Computed values

Calculations on KBaP (F-43m) (ε_biax = +2.4% in the (110) plane) with GW (G0W0@r²SCAN) yield a calculated minimum vertical band gap of 2.180 eV. Calculations on AgAuGa2S8 (P-1) with PBEsol yield an enthalpy of formation of -0.19 eV/atom. With WC, we obtain for SrZnSi (P-6m2) an average DOS within approximately ±0.2 eV of the Fermi level of 0.378 states/eV per atom and a mean Fermi velocity ⟨vF⟩ of 4.183 10⁵ m/s. With r2SCAN, we obtain for CaTiSeO6 (P-31m) a density of 3.839 g cm⁻³, an average distance from each atom to its closest neighbor of 1.951 Å, an a-axis lattice constant of 5.080 Å and a c-axis lattice parameter of 10.18 Å.